With DFT (r2SCAN), we obtain for Ge2Te3 (#12) a bulk modulus B0 of 7 GPa. With DFT (r2SCAN), we obtain for the zinc aluminum sulfide Zn3Al2S6 (#8) a modulus of elasticity in shear of 30 GPa and a Young modulus of 77 GPa. With DFT (r2SCAN), we obtain for the (11-2) surface plane of lithium molybdenum oxide Li5MoO5 (#12) (remark: may be polar) a surface energy per unit area of 0.76 J m⁻². With hybrid DFT (HSE06), we obtain for the lutetium copper oxide Lu3CuO6 (#2) (remark: without LO-TO splitting) an ω_max(Γ) of 656 cm⁻¹. With DFT (r2SCAN), we obtain for HfMn6Sn6 intermetallic (#191) a magnetic moment of 0.00 μ_B/atom. With Boltzmann equation in r2SCAN+rVV10, with N's mass set to 70, we obtain for the gallium aluminum nitride Ga3AlN4 (#6) (temperature: 300, mass of: N, mass: 70.0) a wave-like tunneling fraction of the lattice thermal conductivity at room temperature from the Boltzmann transport equation in r2SCAN with the mass of one element altered of 0.08 %, a four-phonon contribution to the total scattering rate of heat-carrying phonons at room temperature with one element's mass modified (BTE, r2SCAN) of 4.2 %, a κ-weighted median phonon MFP at room temperature with mass substitution on one element (Boltzmann transport, r2SCAN meta-GGA) of 264.3 nm, a r2SCAN phonon thermal conductivity in the a direction at room temperature from Boltzmann transport theory with one element's mass artificially altered of 106.59 W m⁻¹ K⁻¹, a phonon thermal conductivity along the b axis at room temperature from r²SCAN Boltzmann transport calculations with the mass of one atomic species modified of 129.94 W m⁻¹ K⁻¹ and a c-axis lattice thermal conductivity at room temperature from the Boltzmann transport equation in r2SCAN with the atomic mass of one element altered of 107.02 W m⁻¹ K⁻¹. With r2SCAN+U, we obtain for Li11FeW7O28 (Cm) a volume per atom of 12.4 Å3/atom. Calculations on ZrFe3 intermetallic (#221) with DFT (r2SCAN) yield a maximum local magnetic moment of 2.39 Bohr magnetons, a μ_0M_s of 1.20 T, a modulus of the electron spin polarization P(EF) of 95 % and an energy gain of the FM state over the most stable alternative spin configuration of 91 meV per magnetic atom.